Simulation summary

- Rb2AgYF6 in I4/m: HSE06 with spin-orbit coupling computed band-gap energy 4.9 eV
- LaWN3 in R3c: r2SCAN E_form -1.2 eV per atom
- Hg2NbMoSe4 in Pmm2: optB88-vdW calculated density 7.83 g/cc, density of states at the Fermi level 0.52 per eV per atom
- LiPb3BiO5 in Cm: HSE06 computed band-gap energy 2.9 eV
- ZnSe2O5 in Pbcn: r2SCAN calculated density 4.69 g/cc, energy above the convex hull of competing phases -6 meV atom⁻¹, cohesive energy 3.61 eV per atom
- Cs3Ag2Ge2Cl9 in Cm: r2SCAN, averaged at 300 K mean hole effective mass mh* 0.39 m0
- Ba2B2O5 in P-1: r2SCAN+rVV10 net magnetic moment μ 0.0 μ_B/atom
- VGa3 in I4/mmm: PBE E_form -0.2 eV per atom
- RbHfSe2 in R-3m: r2SCAN+rVV10 net magnetic moment μ 0.0 μ_B/atom
- Ca3PbSe4 in I4/mmm: r2SCAN+rVV10 E_form -1.9 eV per atom
- SrIr2As2 in I4/mmm: PBEsol calculated density 10.52 g/cc, density of states at the Fermi level 0.42 per eV per atom
- Ca5Mg2F12 in P-1: r2SCAN E_form -3.8 eV per atom
- ZrCuSiAs in P4/nmm: r2SCAN lowest plasma frequency ωp along any direction 2.09 eV, maximum plasma frequency over all directions 3.81 eV, root mean square Fermi velocity 6.81 10⁵ m/s, electron mean free path–resistivity product λρ_0 31.6 10⁻¹⁶ Ω m², ρ0λ along the optimal transport axis 25.3 10⁻¹⁶ Ω m², resistivity scaling figure of merit ρ0 × λ (worst axis) 62.1 10⁻¹⁶ Ω m²
- Mo3Mn in Pm-3n: r2SCAN E_form 0.1 eV per atom
- NaB2AsO6 in P-31c: r2SCAN volume per atom 10 Å^3/atom
- Zr2ReTc3 in Cmcm: r2SCAN superconducting gap variation over the Fermi surface (r2SCAN) 25 %, r2SCAN superconducting coherence length in the clean limit 20 nm, r2SCAN London penetration depth λL in the clean limit 72 nm, λep⟨(ħω)²⟩ with the r²SCAN functional 299 meV², r2SCAN logarithmically averaged phonon energy ħω_log 15.0 meV